{"formula": "ZB GaN containing 4.17% zinc and 4.17% hafnium (cation basis)", "case": "stress-free, one quasi-random Ga44Zn2Hf2N48 cell", "xc": "DFT (PBEsol)", "remark": "not checked against measurements", "lattice constant a [Å]": 4.520}
{"formula": "the reaction Ta(N(CH3)2)4(NH2)* → Ta(HN(CH3)2)(N(CH3)2)3(NH)* on N-terminated ε-TaN(10-11)", "xc": "r²SCAN+rVV10//rev-vdW-DF2", "remark": "this method puts whole depositions too far uphill", "reaction energy (each species adsorbed separately) [eV]": -0.44}
{"formula": "antipolar orthorhombic (Pbca) HfO₂ doped with 12.5 cat.% La, charge-compensated by oxygen vacancies on 3.12% of the O sites", "case": "stress-free, one quasi-random Hf28La4O62 cell", "xc": "r²SCAN+rVV10", "mean Bader charge of La [e]": 2.15, "mean Bader charge of Hf [e]": 2.72, "mean Bader charge of O [e]": -1.36}
{"formula": "the gas-phase ligand exchange AlH(CH3)2 + SiH2I2 → AlH(CH3)I + SiH2ICH3", "xc": "transition-state theory with Eckart tunneling on ωB97M-V//ωB97X-D3(BJ)", "remark": "not checked against measurements", "log10 of the rate constant in cm³ molecule⁻¹ s⁻¹ (100 °C, high-pressure limit)": -26.6, "log10 of the rate constant in cm³ molecule⁻¹ s⁻¹ (200 °C, high-pressure limit)": -24.2, "log10 of the rate constant in cm³ molecule⁻¹ s⁻¹ (300 °C, high-pressure limit)": -22.6, "log10 of the rate constant in cm³ molecule⁻¹ s⁻¹ (400 °C, high-pressure limit)": -21.5}